[rev-vdW-DF2 on r2SCAN+rVV10 geometries] ZrO2 (amorphous), one triplet O2 molecule, most favorable site in one cell, center to nearest glass atom 1.36 Å before insertion, shortest contact after insertion 2.32 Å for O–Zr (remark: not checked against measurements; a learned potential made the glass; bonds of the glass change; the search can miss sites where the gas takes an electron or reacts; the gas is partly an ion, which semilocal DFT favours; some of the gas's spin passes to the glass): incorporation energy E_inc (free-gas reference, negative means bound) = 0.91 eV
[r2SCAN] interstitial La in borosilicate glass at 4 B : 15 Si, charge q = +3, E_F − E_VBM = E_g/2, mean of the per-cell minimum-energy sites (remark: not checked against measurements; the glass is a bond-switching model): solution energy relative to bulk La = 0.61 eV, solution energy relative to an isolated La atom = -3.32 eV
[r2SCAN] AuAl2 (Fm-3m, cubic), substitutional iridium impurity at the gold site, chemical potentials bounded by the elemental phases or spontaneous vacancy formation, competing compounds not considered (remark: not checked against measurements): Ir impurity formation energy in the Au-rich limit, referenced to bulk Ir = -1.11 eV, Ir impurity formation energy in the Al-rich limit, referenced to bulk Ir = -2.56 eV
[PBEsol on r2SCAN geometries] Rh atom inserted into amorphous MgSiO3, net charge 0, mean of per-cell minimum-energy sites (remark: not checked against measurements; a learned potential made the glass; the glass settled further in some cells): solution energy relative to bulk Rh = 3.62 eV, solution energy relative to an isolated Rh atom = -3.05 eV
[optB86b-vdW on r2SCAN geometries] RuTi (Pm-3m, cubic), substitutional cadmium impurity at the ruthenium site (remark: not checked against measurements): Cd impurity formation energy, referenced to bulk Cd and bulk Ru = 2.49 eV
[r2SCAN] Ru2Al3 (I4/mmm, tetragonal), substitutional tantalum impurity at the ruthenium site, chemical potentials bounded by the elemental phases or spontaneous vacancy formation, competing compounds not considered (remark: not checked against measurements): Ta impurity formation energy in the Ru-rich limit, referenced to bulk Ta = 1.83 eV, Ta impurity formation energy in the Al-rich limit, referenced to bulk Ta = -0.09 eV
[rev-vdW-DF2 on r2SCAN+rVV10 geometries] amorphous As2Se3, one CH4 molecule, at one cell's lowest site, centred 3.05 Å from the nearest atom of the undisturbed glass, closest contact H to As 2.98 Å (remark: not checked against measurements; a learned potential made the glass): incorporation energy E_inc (free-gas reference, negative means bound) = -0.17 eV
[r2SCAN] Sn atom inserted into amorphous W36Si14N50, relaxation started from the biggest holes in the network, averaged over sites (remark: not checked against measurements; a learned potential made the glass; an estimate, as the glass settled further at some sites): solution energy relative to bulk Sn = 1.02 eV
[optB86b-vdW on r2SCAN geometries] Mo3Si (Pm-3n), Li on Mo's site, rich limits set by the pure elements or spontaneous vacancies, ignoring other compounds (remark: not checked against measurements): Li impurity formation energy in the Mo-rich limit, referenced to bulk Li = 1.14 eV, Li impurity formation energy in the Si-rich limit, referenced to bulk Li = 0.73 eV
[PBEsol on r2SCAN geometries] added V atom in a-NbN, relaxation started from the biggest holes in the network, averaged over sites (remark: not checked against measurements; a learned potential made the glass; the glass settled further at some sites): solution energy relative to bulk V = -0.81 eV
[PBEsol on r2SCAN geometries] RuSi (Pm-3m), interstitial Mn (remark: not checked against measurements; it pushes an atom of Si off its site): solution energy of Mn relative to bulk Mn = 6.09 eV
[HSE06 on r2SCAN geometries] an extra Ir atom in amorphous GeO2, charge -1, Fermi level at mid-gap, mean over cells' lowest sites (remark: not checked against measurements; a learned potential made the glass): solution energy relative to an isolated Ir atom = -2.41 eV